r²SCAN+rVV10 gives the ligand transfer O* + SiF4 → O-SiF3* + F*, which hands F to a top Zr atom (originally bonded to 6 O) on clean monoclinic ZrO₂(1̄11) surface (1.33 nm² supercell) (remark: not checked against measurements; a higher saddle may lie on the way; the saddle covers only a later part of the step) an E_a from the adsorbed state of 0.13 eV and an apparent activation barrier relative to the separated reactants of -1.87 eV.
RPBE on r²SCAN geometries predicts that the recoil ejection of Cl from the surface of reconstructed bare m-HfO₂ (001), with O swapped for 2 Cl at 2.8 nm⁻² (momentum imparted along the outward normal to Cl lying 2.26 Å below the uppermost atom and held to the surface by 3 Cl-Hf bonds, 1.06 nm² surface cell at 0 K) (remark: not checked against measurements) has a vertical dissociation energy for removing a neutral chlorine atom at fixed geometry of 5.05 eV.
rev-vdW-DF2 predicts that the reaction Al(CH3)F2* → Al(CH3)F* + F* on Al-terminated Ni2Al3(10-11) has a length of the breaking Al-F bond in the transition state of 3.39 Å, an abs(ν_imag) at the TS, rigid slab of 45 cm⁻¹, a q_ads(TS), net Bader charge of -1.56 e and a ΔE_ZPE‡ for the forward reaction of -0.02 eV.
r²SCAN+rVV10 predicts that H-terminated Si(111) (one H per top Si atom) with 5.2 H per nm² replaced by Br (1.15 nm² supercell) (remark: this method missed its lab check on level shifts) has a highest occupied energy level in the top half of the slab with respect to vacuum of -5.61 eV and a LUMO level of the upper half of the slab relative to vacuum of -4.35 eV.